## Mo(OH)Cl3* → MoOCl3* + H* on Mo(110)
r²SCAN+rVV10//rev-vdW-DF2 results
remark: the same calculation in rev-vdW-DF2 missed its lab check
reaction barrier measured from the adsorbed reactant: 0.90 eV

## reaction RuO(cymene)* → RuO* + cymene* on Ru(0001), cymene: p-cymene
rev-vdW-DF2 results
remark: this method missed its lab check; only an estimate, as no saddle converged
reaction barrier measured from the adsorbed reactant: 1.44 eV